{"formula": "the reaction BH2* → BH* + H* on Ru(10-11)", "xc": "rev-vdW-DF2", "stretched B-H bond length in the TS geometry (bond breaking) [Å]": 1.75, "TS imaginary mode frequency with a frozen slab (absolute value) [cm^-1]": 506, "q_Bader(ads) at the TS [e]": -0.25, "ZPVE correction to the forward barrier height [eV]": -0.02}
{"formula": "the reaction BHBr2* → BBr2* + H* on W(110)", "xc": "rev-vdW-DF2", "stretched B-H bond length in the TS geometry (bond breaking) [Å]": 1.98, "TS imaginary mode frequency with a frozen slab (absolute value) [cm^-1]": 767, "q_Bader(ads) at the TS [e]": -0.95, "ZPVE correction to the forward barrier height [eV]": -0.12}
{"formula": "surface reaction BH3_ads → BH2_ads + H_ads on Mo(110) with 2.9 × 10¹⁴ cm⁻² of preadsorbed (CH3)3CN", "case": "slab cell with a surface area of 1.75 nm²", "xc": "rev-vdW-DF2", "remark": "the barrier may be too high, as the path starts above the reactants' lowest state", "stretched B-H bond length in the TS geometry (bond breaking) [Å]": 1.80, "TS imaginary mode frequency with a frozen slab (absolute value) [cm^-1]": 646, "q_Bader(ads) at the TS [e]": -0.93, "ZPVE correction to the forward barrier height [eV]": -0.10}
{"formula": "BH* → B* + H* on Ni(111)", "xc": "rev-vdW-DF2", "stretched B-H bond length in the TS geometry (bond breaking) [Å]": 1.38, "TS imaginary mode frequency with a frozen slab (absolute value) [cm^-1]": 196, "q_Bader(ads) at the TS [e]": -0.03, "ZPVE correction to the forward barrier height [eV]": -0.11}